DFT results

According to DFT-r2SCAN, the (110) surface of Ga2GeO5 in Pnnm has an ionisation energy of 7.91 eV.

At the r2SCAN+rVV10 level, the (010) facet of As1 In3 P2 in No. 9 shows an ionisation energy of 5.32 eV.

At the DFT-r2SCAN level, the (0001) surface of SbSiTe3 in R-3 shows an ionisation energy of 5.04 eV.

At the r2SCAN+U level, the (110) facet of Ge1 Ni1 O6 Te1 in No. 102 shows an ionisation energy of 7.24 eV.